Calculated properties

According to HSE06, a Cu-on-Ge substitution (CuGe) in rutile germanium dioxide [P42/mnm, #136] (charge +1, spin 2, about C2v symmetry, nucleus: Ge with 6 O at 1.82 to 1.98 Å, 2.94 Å from the atom with the most spin, mean of 2 alike) (remark: the isotropic part lacks core polarization) has an a_iso(⁷³Ge) of 3.32 MHz and a ⁷³Ge axial hyperfine parameter b (defined by A∥ = a + 2b) of -0.09 MHz.

According to DD-PBE0 on HSE06 geometries, the In–vacancy pair (InGe–VGe) in Ge (germanium) (at the measured lattice, charge -2, spin 1/2, about C2h symmetry, nucleus: Ge with 4 Ge at 2.44 to 2.45 Å, 4.13 Å from the atom with the most spin, mean of 4 alike, the lower in isotropic coupling's size of 2 such) (remark: probably depends on the cell's size; sensitive to the k-mesh; the isotropic part lacks core polarization) has an a_iso(⁷³Ge) of -2.41 MHz and a ⁷³Ge axial hyperfine parameter b (defined by A∥ = a + 2b) of -1.25 MHz.

At the DD-PBE0 on HSE06 geometries level, a Cd-on-Si substitution (CdSi) in zinc-blende Si0.5Ge0.5 [F-43m, #216] (an ordered alloy, charge -1, spin 1/2, about Cs symmetry, nucleus: Ge with 3 Si at 2.37 to 2.38 Å and 1 Cd at 2.63 Å, with the most spin) (remark: sensitive to the k-mesh; the isotropic part lacks core polarization) shows an a_iso(⁷³Ge) of -25.8 MHz and a ⁷³Ge axial hyperfine parameter b (defined by A∥ = a + 2b) of -13.7 MHz.